Computed values

[r2SCAN] Ba5Hg3O in I4/mcm, (100) surface (remark: on (100), next to Ba): NH3 dissociated-state energy with the fragments next to each other (r2SCAN meta-GGA) = -1.27 eV
[r2SCAN] ordered Ca2Ge0.5Si0.5 in Pmc2_1, (010) surface (remark: on (010), N next to Ca, H to Si): NH3 dissociated-state energy with the fragments next to each other (r2SCAN meta-GGA) = -1.70 eV
[r2SCAN] HfTi3C3N in P2_1/m, (101) surface (remark: on (101), N next to Hf, H to C): NH3 dissociated-state energy with the fragments next to each other (r2SCAN meta-GGA) = -0.82 eV
[r2SCAN] Ti2CO in I41/amd, (100) surface (remark: on (100), N next to Ti, H to C): NH3 dissociated-state energy with the fragments next to each other (r2SCAN meta-GGA) = -0.18 eV
[r2SCAN] NbFe10Co18Ni4Cu2Ga13 in Pm, (001) surface (remark: on the NbNi2Cu2Ga3 side of (001), N next to Cu and Nb, H to Cu, Nb and Ni): NH3 dissociated-state energy with the fragments next to each other (r2SCAN meta-GGA) = -1.38 eV
[r2SCAN] Ca2NiSi3 in Fmmm, (111) surface (remark: on (111), N next to Ca and Si, H to Ni and Si): NH3 dissociated-state energy with the fragments next to each other (r2SCAN meta-GGA) = -1.36 eV
[r2SCAN] La5NSe4 in P-1, (-121) surface (remark: on (−121), N next to La, H to N): NH3 dissociated-state energy with the fragments next to each other (r2SCAN meta-GGA) = -1.36 eV
[r2SCAN] Nb4N5 in I4/m, (001) surface (remark: on (001), N next to Nb, H to N): NH3 dissociated-state energy with the fragments next to each other (r2SCAN meta-GGA) = -0.57 eV
[r2SCAN] EuMn2AsN in Cmcm, (112) surface (remark: on (112), N next to Mn, H to N): NH3 dissociated-state energy with the fragments next to each other (r2SCAN meta-GGA) = -1.57 eV
[r2SCAN] Nd4SmTbTa2N8 in C2/m, (241) surface (remark: on (241), N next to Nd, H to N): NH3 dissociated-state energy with the fragments next to each other (r2SCAN meta-GGA) = -1.36 eV
[r2SCAN] Ba2CBi in Cc, (010) surface (remark: on (010), N next to Ba, H to C): NH3 dissociated-state energy with the fragments next to each other (r2SCAN meta-GGA) = -0.37 eV
[r2SCAN] Sc2MgMn2Ni2Cu2Sb5 in R3m, (0001) surface (remark: on the Mg side of (0001), N next to Cu and Mg, H to Cu): NH3 dissociated-state energy with the fragments next to each other (r2SCAN meta-GGA) = -1.33 eV
[r2SCAN] Nd4SnBiON in Pmn2_1, (120) surface (remark: on (120), N next to Nd, H to N): NH3 dissociated-state energy with the fragments next to each other (r2SCAN meta-GGA) = -1.18 eV
[r2SCAN] Co2MnSn in Fm-3m, (110) surface (remark: on (110), next to Co and Mn): NH3 dissociated-state energy with the fragments next to each other (r2SCAN meta-GGA) = -1.07 eV
[r2SCAN] Ca2UN3 in C2/m, (131) surface (remark: on (131), N next to Ca, H to N): NH3 dissociated-state energy with the fragments next to each other (r2SCAN meta-GGA) = 2.10 eV
[r2SCAN] TiW2Cr2Co5Ge5 in Imm2, (010) surface (remark: on (010), N next to Co and Cr, H to Cr and Ge): NH3 dissociated-state energy with the fragments next to each other (r2SCAN meta-GGA) = -1.39 eV